First-principles data

r2SCAN+rVV10 gives the reaction [C4H9S]* + HfCl4 → Cl* + [C4H9S]HfCl3 at a full inhibitor layer of butanethiol (bound by BuSH → C4H9S* + H*; 0.7 per nm²) on dried amorphous SiO2, with strained, exposed Si and 1.4 free OH per nm² (1.45 nm² cell) (remark: one patch of a glass that a learned potential made; the slab has a lower form) a r‡(Hf–S) for the reacting atoms of 2.47 angstrom, a r‡(Cl–Si) for the reacting atoms of 2.20 angstrom, a r‡(Hf–Cl) for the reacting atoms of 2.67 angstrom and a r‡(S–Si) for the reacting atoms of 2.87 angstrom.
r2SCAN+rVV10 predicts that 1,2,4-triazole adsorbed on amorphous HfO<sub>2</sub> with 6.7 OH per 100 Å² of surface (in-plane cell area 1.19 nm²) (remark: one patch of a glass that a learned potential made) has a Δμ per cell on adsorption (positive for positive end outward) of 0.08 e Å, a zero-point vibrational energy correction to E<sub>ads</sub> of 0.05 eV and an adsorption entropy ΔS<sub>ads</sub> at 250 °C and 1 bar, harmonic approximation of -174 J/(mol K).
r²SCAN predicts that the N dopant at the O site of amorphous In-Zn-O with cation ratio In:Zn = 1:5 (charge +1, as N bonded to an O, with O bonded to Zn at 2.05 Å, Zn at 2.22 Å, In at 2.23 Å, and N bonded to Zn at 2.00 Å, In at 2.19 Å, In at 2.22 Å) (remark: a learned potential made the glass) has a r(O–N) of 1.539 angstrom, a maximum harmonic wavenumber ν̃_max of the defect atoms, host held fixed of 747 cm^-1, a q<sub>Bader</sub> of that O of -0.92 e and a q<sub>Bader</sub> of that N of -0.87 e.
r²SCAN predicts that wolfram (W) in Im-3m (constant hydrostatic P = 8 GPa, tension ∥ [111], other σ<sub>ij</sub> relaxed, σ and ε referenced to the state under P alone) has a true tensile stress σ at ε = 1% of 4.22 GPa, a true tensile stress σ at ε = 2.5% of 9.76 GPa, a true tensile stress σ at ε = 5% of 17.3 GPa, a true tensile stress σ at ε = 7.5% of 23.8 GPa, a true tensile stress σ at ε = 10% of 28.4 GPa and a true tensile stress σ at ε = 12.5% of 32.9 GPa.
rev-vdW-DF2 predicts that the reaction Ta(N(CH3)2)* → Ta(CH3NCH2)* + H* on Si-terminated TaSi2(10-12) (remark: this method missed its lab check; the barrier may be too low, as DFT didn't follow the whole path) has an energy barrier for the surface reaction from the adsorbed initial state of 1.02 eV.
PW6B95-D3(BJ)//ωB97X-D3(BJ) gives the gas-phase ligand exchange CuI + SiH3N(CH3)2 → Cu(N(CH3)2) + SiH3I (remark: not checked against measurements) a molar reaction enthalpy Δ<sub>r</sub>H at T = 298 K of 162.6 kJ mol⁻¹.
RPBE predicts that tungsten silicide (WSi<sub>2</sub>) in I4/mmm (C11b crystal, shear plane (013), shear direction [100], cell otherwise free to relax) (remark: the same calculation in r2SCAN missed its lab check) has an ideal shear strength τ<sub>max</sub> (first peak of true stress vs. strain) of 26.1 GPa.
HSE06 (relaxed in HSE06) predicts that the N_O defect in amorphous InGaZnO<sub>4</sub> (O site coordinated by one Ga (1.86 Å), one In (2.17 Å) and two Zn (2.18, 2.19 Å) in the pristine host) (remark: a learned potential made the glass; not checked against measurements, and a related check on crystals missed; the RPA puts such levels lower in energy; one site in one model) has a (+1/-1) transition level below the conduction band of 0.58 eV.